When Nb3Mo in Fm-3m is calculated with DFT-r2SCAN, the crystal density is 9.00 g/cm³, the ΔE vs. competing phases is 21 meV atom⁻¹, the crystal binding energy relative to isolated atoms is 6.26 eV per atom and the Fermi-level density of states is 1.08 per eV per atom.

When C11b Zr2Pd is calculated with DFT-r2SCAN, the crystal density is 7.98 g/cm³, the ΔE vs. competing phases is -34 meV atom⁻¹, the crystal binding energy relative to isolated atoms is 5.64 eV per atom and the Fermi-level density of states is 0.61 per eV per atom. Experiment gives Zr2Pd (amorphous) a density of 7.84 g/cm³ (melt-spun metallic glass, nominal composition).